Simulation summary

Within r2SCAN+rVV10 on r2SCAN geometries, an excess Cu atom in non-crystalline TiO₂ (q = +2, midgap Fermi level, mean over the most stable site in each supercell) (remark: not checked against measurements; a learned potential made the glass) is found to have an E_sol vs. bulk Cu of -0.92 eV and a solution energy referenced to the isolated Cu atom of -5.06 eV.
the gas-phase dissociation GaCl⁺ → Ga + Cl⁺ was studied in ωB97M-V//ωB97X-D3(BJ) (remark: not checked against measurements), where its energy of dissociation at 0 K equals 7.81 eV.
the gas-phase dissociative electron attachment e⁻ + Ti(NEtMe)4 → Ti(NEtMe)3⁻ + NEtMe was studied in B2GP-PLYP-D3(BJ)//ωB97X-D3(BJ) (remark: not checked against measurements), where its thermochemical threshold at 0 K equals 3.59 eV.
the gas-phase dissociation HfF3(NMe2) → HfF2(NMe2) + F was studied in ωB97M-V//ωB97X-D3(BJ) (remark: not checked against measurements), where its bond dissociation energy (BDE) at 0 K equals 6.90 eV.
Within PBE0-D3(BJ)//ωB97X-D3(BJ), the gas-phase dissociative electron attachment e⁻ + NF2Cl → NF2 + Cl⁻ (remark: not checked against measurements) is found to have a thermochemical threshold at 0 K of -2.11 eV.
Within scalar-relativistic CCSD(T), an isolated pair of neutral Nb and Rh atoms (lowest electronic state found, spin-unrestricted) (remark: unlike r2SCAN's) is found to have a Nα − Nβ at R = 0.45 Å of 2, a Nα − Nβ at R = 0.5 Å of 2 and a Nα − Nβ at R = 0.6 Å of 2.
An O atom (bonded to 1 In and 2 Ga; 2.30 Å from the defect) at interstitial H (charge -1; as H on metal; nearest metals Ga at 1.7 Å, Zn at 1.9 Å, Ga at 2.4 Å, Ga at 2.6 Å and Ga at 3.2 Å) in amorphous InGaZnO4 (cooled at 3 K/ps) was studied in r2SCAN (remark: such values missed their lab check; a learned potential made the glass; usually not the lowest form at this charge), where its oxygen-17 quadrupolar coupling C_Q equals 4.42 MHz and its EFG asymmetry parameter η equals 0.41.
the Al-terminated θ-CuAl2(110) / CsCl-type RhAl(110) junction (stack order bottom → top, 5:8 coincidence-lattice match, strained by at most 0.4%, twist angle 22° between consecutive crystals' close-packed rows) was studied in r2SCAN + Landauer transport (remark: this method missed its lab check on sharp joins of pure metals; an idealized interface), where its RA equals 2.72 fΩ m², its ⟨R⟩ for electrons incident from the bottom CuAl₂ equals 75.2 %, its ⟨R⟩ from the top RhAl side equals 45.4 % and its Landauer conductance per unit area equals 0.2216 ×10¹⁵ S/m².
A surface Si atom (bonded to 3 Si, and to C and Al of the adsorbate; 0.4 Å below the adsorbate-free surface's top heavy atom) beside intact adsorbed AlHMe2 on clean Si(100)-p(2×2) surface with asymmetric dimers (adsorption density 0.85 nm⁻²) was studied in r2SCAN ΔSCF on r2SCAN+rVV10 geometries (remark: its lab check passed, but had no case like this; at best metastable, as a reacted form is lower), where its Si 2p3/2 binding energy (referenced to the vacuum level of the adsorbate-free surface, calibrated to one measured line) equals 105.05 eV, its Si 2p3/2 core-level shift with respect to the substrate line equals 0.81 eV, its initial-state part of BE(Si 2p3/2) − BE(substrate Si 2p3/2) equals 0.74 eV and its final-state component of the Si 2p3/2 CLS (referenced to the substrate line) equals 0.07 eV.
Within detailed balance with unit sticking on optB88-vdW//rev-vdW-DF2, CH₂CO on Rh(111) (remark: the same calculation in rev-vdW-DF2 missed its lab check on binding energies) is found to have a desorption rate constant at 200 °C, log10(k/s⁻¹) of 0.2, a desorption rate constant at 300 °C, log10(k/s⁻¹) of 3.3 and a desorption rate constant at 400 °C, log10(k/s⁻¹) of 5.4.
Randomly distributed substitutional O on N sites in trigonal ditantalum nitride (Ta₂N) (space group #164) (3.0 defects per 100 lattice sites, i.e. 9% of the N sublattice) was studied in PBEsol, where its minimum interatomic distance r_min for O-O pairs equals 2.47 angstrom, its closest O···N contact equals 2.99 angstrom, its closest O···Ta contact equals 2.06 angstrom, its minimum interatomic distance r_min for N-N pairs equals 3.02 angstrom, its closest N···Ta contact equals 2.13 angstrom and its minimum interatomic distance r_min for Ta-Ta pairs equals 2.73 angstrom.
Within rev-vdW-DF2//r2SCAN+rVV10, bis(acetylacetonato)dicarbonylruthenium adsorbed on bare Ru(0001) (1.57 nm² cell) (remark: this method missed its lab check on desorption; the adsorbed molecule has a nearly broken bond) is found to have a molecular adsorption energy (negative if bound) of -3.51 eV.
An O atom (bonded to 4 In; 2.69 Å from the defect) at interstitial H (charge -1; as H on metal; nearest metals In at 1.9 Å, In at 2.0 Å, In at 2.2 Å, In at 3.2 Å and Zn at 3.3 Å) in non-crystalline In-Zn oxide of metal composition In:Zn = 5:1 was studied in LAK on r2SCAN geometries (remark: such values missed their lab check; a learned potential made the glass; usually not the lowest form at this charge), where its oxygen-17 quadrupolar coupling C_Q equals 2.34 MHz.
In on Ru's site in RuAl (space group Pm-3m) was studied in PBEsol (remark: not checked against measurements), where its E_f − E_f,min for In sites, Ru-rich limit bounded by zero native defect formation energy equals 1.19 eV, its E_f − E_f,min for In sites, Al-rich limit bounded by zero native defect formation energy equals 0.00 eV and its formation energy above that of the most favorable In site, for chemical potentials at the middle of their allowed range equals 0.06 eV.
Within DLPNO-CCSD(T)/CBS//B3LYP-D4 plus ωB97M-V/SMD solvation with no outer waters and a literature proton hydration energy, the reaction [Al(H₂O)₆]³⁺ ⇌ [Al(OH)(H₂O)₅]²⁺ + H⁺ in aqueous solution (remark: the same calculation in ωB97M-V/SMD missed its lab check; the method's mean absolute error on like measurements is 4.4 log units) is found to have a pKa (25 °C) of -0.8.
Within r2SCAN, Ga_Al–O_N in wurtzite aluminum nitride (most stable configuration of each charge state) (remark: not checked against measurements) is found to have a defect relaxation volume in charge state +1 at EF = E_VBM of 1.4 Å^3, a relaxation volume at charge +1, Fermi level at the bottom of the conduction band of 8.1 Å^3, a rate of change of the formation energy with equibiaxial tensile strain in (001), charge +1, Fermi level at the top of the valence band of 77 meV/%, a dE_f/dε for uniaxial stress ∥ [100] (ε > 0 in tension, q = +1, EF = E_VBM, min. over orientations) of 26 meV/% and a strain coefficient of the formation energy (tension positive) for uniaxial loading along [100] with free lateral relaxation, most positive over orientations, charge +1, Fermi level at EV of 31 meV/%.
The reaction Ru(chd)(CO)3 → Ru(chd)(CO)2* + CO (Ru(chd)(CO)3 = tricarbonyl(1,3-cyclohexadiene)ruthenium) at a full inhibitor layer of trimethoxy(propyl)silane (bound by Si(nPr)(OMe)3 + H* → SiC5H13O2* + CH4O; 2.8 per nm²) on a-SiO₂ slab with 4.1 surface OH per nm² (1.45 nm² periodic slab, gas held at 10 Pa) was studied in transition-state theory on ωB97M-V//r2SCAN+rVV10 (remark: not checked against measurements; from a constrained structure, not a true saddle; one patch of a glass that a learned potential made; the slab has a lower form; with estimated vibrations), where its log10 of the forward rate constant from the adsorbed state (s⁻¹) at 250 °C equals -22.3.
H_i defect in amorphous Ga-Zn oxide, cation ratio Ga:Zn = 2:1 (charge -1, H bonded to an O whose Ga neighbours lie at 1.86 and 2.00 Å, next O at 2.19 Å from the H) was studied in r2SCAN (remark: a learned potential made the glass; this method's wavenumbers just missed their lab check), where its harmonic O–H stretch wavenumber equals 3516 cm⁻¹, its O–H bond length equals 0.979 angstrom and its net atomic charge of H from Bader analysis equals 0.63 e.
Within r2SCAN-D4//ωB97X-D3(BJ), the gas-phase ion-pair formation e⁻ + GaBr3(NCMe) → GaBr2(NCMe)⁺ + Br⁻ + e⁻ (NCMe: acetonitrile) (remark: not checked against measurements) is found to have a thermochemical threshold at 0 K of 6.68 eV.
the gas-phase reaction SbH2(OEt) → SbH + EtOH was studied in PBE0-D3(BJ), where its size of the imaginary frequency along the reaction coordinate at the transition state equals 1500 cm⁻¹, its internuclear distance of the partially broken Sb-H bond in the activated complex equals 1.816 angstrom, its internuclear distance of the partially broken Sb-O bond in the activated complex equals 2.166 angstrom and its internuclear distance of the partially formed O-H bond in the activated complex equals 1.356 angstrom.
the aqueous cleavage of the Si-Si bond of SiF2-Si on an edge of a ten-atom cage cut from silicon and capped with H, as on a (100) face (a cluster model of silicon) by HF2⁻ (3 further explicit waters, etchant at 1 mol/L, associative path) was studied in ωB97M-V/SMD//B3LYP-D4 (remark: this method missed its lab check; no saddle was found, so a constrained structure stands in for it), where its electronic energy of TS2 (Si–Si bond cleavage) relative to separated reactants equals -21.8 kJ mol⁻¹.
Co(CO)₂(NO) + H₂O → CoH(OH)(CO)₂(NO) (gas phase, oxidative addition) was studied in transition-state theory with Eckart tunneling on ωB97M-V//ωB97X-D3(BJ) (remark: this method missed its lab check on rates; spin-contaminated; may be far slower at low pressure), where its log₁₀ reaction probability per collision (100 °C, high-pressure limit) equals -24.2, its log₁₀ reaction probability per collision (200 °C, high-pressure limit) equals -20.0, its log₁₀ reaction probability per collision (300 °C, high-pressure limit) equals -17.2 and its log₁₀ reaction probability per collision (400 °C, high-pressure limit) equals -15.2.
Within transition-state theory on optB88-vdW//r2SCAN+rVV10 (no better than guessing on published processes), the initial uptake of bis(ethylcyclopentadienyl)ruthenium after the inhibitor trimethoxy(phenyl)silane (100 Pa; a full layer wherever it stays) on bare TiN(100) versus amorphous Si3N4 with 4.3 NH2 and 4.3 NH per nm² (precursor at 10 Pa) (remark: r2SCAN+rVV10 missed its lab check on sticking probabilities; first steps on ideal surfaces, not a film's selectivity; one patch of a glass that a learned potential made; the limits are for a further step that takes 1 s or no time; the slab has a lower form; this approach missed its lab check on selectivity; uptake on Si3N4 is rough; uptake on TiN(100) may be too low) is found to have a lower limit of log10 of the uptake rate on TiN(100) over that on Si₃N₄ at 250 °C of 11.6, a lower limit of log10 of the uptake rate on TiN(100) over that on Si₃N₄ at 350 °C of 9.8, an upper limit of log10 of the uptake rate on TiN(100) over that on Si₃N₄ at 250 °C of 13.9 and an upper limit of log10 of the uptake rate on TiN(100) over that on Si₃N₄ at 350 °C of 11.8.
the gas-phase dissociation SnMe(OMe)3 → Sn(OMe)3 + CH3 was studied in ωB97M-V//ωB97X-D3(BJ) (remark: not checked against measurements), where its bond dissociation energy (BDE) at 0 K equals 2.90 eV.
Within r2SCAN+rVV10, a 5-layer stack of WS2 in AbA BcB CbC BaB AcA stacking (sites lettered from the bottom, anions in capitals) (remark: not checked against measurements) is found to have a difference in mean electrostatic potential at the atomic sites (layer 5 minus layer 4, counted from the bottom) of -61.0 mV and an interlayer electron transfer from layer 4 up to layer 5 of 1.72 ×10¹² cm⁻².
Within r2SCAN+rVV10 on rev-vdW-DF2 geometries, an ordered monolayer of the carboxylic acid C5H10O2 (R-COOH → RCOO* + H*, R = butyl, H* on a surface anion) on uncoated Cu₂O(111) substrate (packing density 4.84 molecules/nm², 3 per supercell) (remark: not checked against measurements; a non-stoichiometric surface may be more stable; not every molecule is bonded to the surface; protons moved, so the layer isn't quite the equation's product; includes a rearrangement of the surface) is found to have an energy of reaction per attached molecule starting from the unfunctionalised substrate and the gas (negative if downhill) of -1.67 eV.
Within PBE0-D3(BJ)//ωB97X-D3(BJ), the gas-phase dissociative electron attachment e⁻ + Ti(MeCp)F3 → Ti(MeCp)F2 + F⁻ (remark: not checked against measurements) is found to have a thermochemical threshold at 0 K of 2.00 eV.
AlH₂F(ads) → AlHF(ads) + H(ads) on Al-terminated Al₃Ta(110) was studied in r2SCAN+rVV10//rev-vdW-DF2 (remark: the same calculation in rev-vdW-DF2 missed its lab check; the top lies below the separated reactants or products), where its activation barrier relative to the adsorbed reactant equals 0.54 eV and its saddle-point energy with respect to the gaseous reactant equals -1.79 eV.
Within RPBE//r2SCAN+rVV10, the reaction SnCl2(g) + H* → SnHCl2* (insertion in a surface bond) at a surface Ge atom next to Ge on 2×1-reconstructed silicon (001) surface passivated with hydrogen (A_cell = 2.36 nm²) (remark: not checked against measurements) is found to have an adsorption energy prior to reaction (negative values indicate binding) of 0.30 eV and an E(product) − E(separated reactants) of 0.10 eV.
Within HSE06, interstitial Li in cubic Y2O3 (space group Ia-3) (in the lowest form on its migration path) (remark: not checked against measurements) is found to have a defect relaxation volume in charge state +1 at EF = E_VBM of 3.7 Å^3 and a relaxation volume at charge +1, Fermi level at the bottom of the conduction band of 8.3 Å^3.
A Zn atom (bonded to 5 O at 1.90 to 2.46 Å) in a-In–Ga–Zn–O with cation ratio In:Ga:Zn = 10:1:1 (pristine structure from quench run 1) was studied in LAK on r2SCAN geometries (remark: such values missed their lab check; a learned potential made the glass; the sign means little, as η is near 1), where its electric quadrupole interaction constant C_Q(⁶⁷Zn) equals 22.3 MHz.
Within rev-vdW-DF2, Re on B's site in free-standing monolayer h-BN (remark: depends on the cell's size; not checked against measurements) is found to have a formation energy when neutral (from hcp Re and α-B) of 8.90 eV.